Simulation summary

[r²SCAN+rVV10] wurtzite Al0.67Sc0.33N co-doped with Be on 8.33% of cation sites and O on 8.33% of anion sites, stress-free, one quasi-random Al28Sc16Be4N44O4 cell, lowest unconstrained path found for polarization reversal in 48 formula units (remark: not checked against measurements): ferroelectric switching energy barrier = 48.9 meV per formula unit
[DFT (LDA)] (111)-oriented rock-salt SrO/BaO superlattice, 2 and 1 cation planes in turn, stress-free, space group P-3m1, pseudocubic axes a ≤ b ≤ c (remark: the same calculation in PBEsol on the r2SCAN+rVV10 structure missed its lab check): ε∞,aa = 4.06, electronic dielectric constant ε∞ along b = 4.06, cc component of the high-frequency dielectric tensor ε∞ = 4.06
[ωB97X-D3(BJ)] reactant complex of the gas-phase protolysis Cu(iPr-amd) + N2H4 → Cu(NH2NH) + HiPr-amd, singlet; HiPr-amd: N,N'-diisopropylacetamidine, iPr-amd: N,N'-diisopropylacetamidinate: copper–nitrogen distance for the bond that the reaction cleaves = 1.88 Å, Cu-N Mayer bond order (bond broken by the reaction) = 0.77, hydrogen–nitrogen distance for the bond that the reaction cleaves = 1.02 Å, H-N Mayer bond order (bond broken by the reaction) = 0.98, r_Cu–N (bond formed during the reaction) = 1.95 Å, Mayer bond order for the copper–nitrogen bond established in the course of the reaction = 0.58
[RPBE ΔSCF on r²SCAN+rVV10 geometries] bare RuAl(110), surface Al atom (bonded to 6 Ru and 3 Al, and to S of the adsorbate; 0.2 Å below the adsorbate-free surface's top heavy atom) beside intact adsorbed thiophene, coverage 1.00 per nm² (remark: its lab check passed, but had no case like this; its calibration, in a metal, may not carry over; at best metastable, as a reacted form is lower): Al 2p3/2 binding energy (referenced to the Fermi level, calibrated to one measured line) = 72.31 eV
[rev-vdW-DF2] adsorbed nickel cluster of 4 atoms on clean α-Al2O3(0001), unreacted with the surface (remark: the same calculation in r2SCAN+rVV10 missed its lab check; the flat form isn't level): energy of the heaped or upright form less the flat-lying form = 0.27 eV
[optB88-vdW//rev-vdW-DF2] HCHO adsorbed on Ir(111) precovered with 13.6 F per nm², 1.03 nm² cell (remark: the same calculation in rev-vdW-DF2 missed its lab check on clean surfaces): chemisorption or physisorption energy (negative if bound) = -1.79 eV
[ωB97X-D3(BJ)] gaseous AsHMe2⁺, doublet, cation of: dimethylarsine: zero-point energy = 2.241 eV
[rev-vdW-DF2] solid phase of BiBr3, molecular crystal, space group P21/c, 4 formula units per primitive cell (remark: this method missed its lab check on differences between like compounds; the crystal's bond lengths may be wrong, to judge by measurements; the molecule's bonding changes as it leaves the crystal; this functional's sublimation energies depend on the pseudopotentials): electronic energy change on sublimation (no vibrational terms) = 130.5 kJ/mol, subl. enthalpy (298 K) = 125.6 kJ/mol, cohesive energy of the crystal relative to unrelaxed molecules = 238.5 kJ/mol, ΔE_intra (crystal conformation → relaxed gas-phase conformation) = -108.0 kJ/mol